Simulation summary

* InOCl/arsenene bilayer: r2SCAN+rVV10 with HSE06 band edges conduction band discontinuity ΔEc (positive if higher in InOCl) -0.851 eV
* HfSe2/phosphorene bilayer: r2SCAN+rVV10 with HSE06 band edges conduction band discontinuity ΔEc (positive if higher in HfSe2) -0.884 eV
* antimonene/ZnPS3 bilayer: r2SCAN+rVV10 with HSE06 band edges conduction band discontinuity ΔEc (positive if higher in antimonene) -0.0296 eV
* PbBi2Te4/PtSTe bilayer: r2SCAN+rVV10 with HSE06 band edges (remark: unreliable, as it has next to no gap) conduction band discontinuity ΔEc (positive if higher in PbBi2Te4) -1.15 eV